Simulation summary

crystal & symmetry & case & functional & remark & result \\
\hline
luzonite (Cu$_3$AsS$_4$) & - & +2.4% biaxial strain parallel to (100), zero out-of-plane strain & r2SCAN & doubtful & strain energy per atom 10.23 meV/atom \\
SiP$_2$O$_7$ & P6$_3$/m, No. 176 & (0001) in-plane biaxial strain of -1% & MACE-MPA-0 (machine-learned potential) & - & strain energy per atom 1.108 meV/atom; direction-averaged in-plane stress σ$_{ip}$ (positive for tension) -1.494 GPa \\
Ge$_4$SiC & P3m1, No. 156 & (0001) in-plane biaxial strain of -2% & PET-MAD-S 1.6 (machine-learned potential) & - & strain energy per atom 8.076 meV/atom; direction-averaged in-plane stress σ$_{ip}$ (positive for tension) -3.599 GPa \\
Cu5Ge & C2/m & -3.6% biaxial strain in the (100) plane & MACE-MPA-0 (machine-learned potential) & - & strain energy per atom 20.78 meV/atom; direction-averaged in-plane stress σ$_{ip}$ (positive for tension) -7.491 GPa \\
Pb$_2$ZrSnO$_6$ & Pmm2, No. 25 & (001) in-plane biaxial strain of +2% & r2SCAN & - & strain energy per atom 9.755 meV/atom; direction-averaged in-plane stress σ$_{ip}$ (positive for tension) 5.364 GPa \\
Ca$_2$TeF$_2$ & P-3m1, No. 164 & (11-20) in-plane biaxial strain of -0.5% & vdW-DF2 & - & strain energy per atom 0.410 meV/atom; direction-averaged in-plane stress σ$_{ip}$ (positive for tension) -0.458 GPa \\
Ga$_2$Al$_8$P$_4$Sb$_5$As & C2, No. 5 & (001) in-plane biaxial strain of +2% & CHGNet 0.3.0 (machine-learned potential) & - & strain energy per atom 2.582 meV/atom; direction-averaged in-plane stress σ$_{ip}$ (positive for tension) 0.736 GPa \\
SrPtF$_6$ & Fm-3m, No. 225 & (001) in-plane biaxial strain of +4.5% & r2SCAN & - & strain energy per atom 27.28 meV/atom; direction-averaged in-plane stress σ$_{ip}$ (positive for tension) 4.439 GPa \\
ordered Ge$_{0.5}$Si$_{0.5}$O$_2$ & P-42$_1$m, No. 113 & (001) in-plane biaxial strain of +0.8% & rigid-ion Morse (force field) & - & strain energy per atom 1.578 meV/atom; direction-averaged in-plane stress σ$_{ip}$ (positive for tension) 3.495 GPa \\
cubic Laves phase NbCo$_2$ & - & uniaxial [111] strain of -3.6% & PBEsol & - & strain energy per atom 20.64 meV/atom; uniaxial tensile stress (negative in compression) -15.12 GPa \\
InF$_3$ & R-3c, No. 167 & (0001) in-plane biaxial strain of -0.75% & PBEsol & - & strain energy per atom 0.451 meV/atom; direction-averaged in-plane stress σ$_{ip}$ (positive for tension) -0.129 GPa \\
KTaO3 & Pm-3m & +2% biaxial strain in the (110) plane & MACE-MPA-0 (machine-learned potential) & - & strain energy per atom 11.04 meV/atom; direction-averaged in-plane stress σ$_{ip}$ (positive for tension) 6.578 GPa \\